Simulation summary

Sc3TiPd12 [P-3m1, no. 164] by SevenNet-0 (machine-learned potential) -> enthalpy of formation -0.82 eV atom⁻¹
CrTi2SiC4 [P3m1] by SCAN (remark: doubtful: it includes the strain energy of another functional's geometry) -> enthalpy of formation -0.12 eV atom⁻¹
InNi2Al [P4/mmm] by TM (remark: doubtful: it includes the strain energy of another functional's geometry) -> enthalpy of formation -0.41 eV atom⁻¹
Ti5Ni6Cu [Immm, no. 71] by DFT (PBEsol) -> enthalpy of formation -0.35 eV atom⁻¹
Rb2BaCd2S4 [C2/m, no. 12] by DFT (r2SCAN) -> enthalpy of formation -1.37 eV atom⁻¹
GaCdBi2 [Fm-3m, no. 225] by AM05 -> enthalpy of formation 0.11 eV atom⁻¹
CuSiBiS [R3m, no. 160] by DFT (r2SCAN) -> enthalpy of formation -0.09 eV atom⁻¹
Ir4Sb4TeS3 [R3, no. 146] by LAK -> enthalpy of formation -0.51 eV atom⁻¹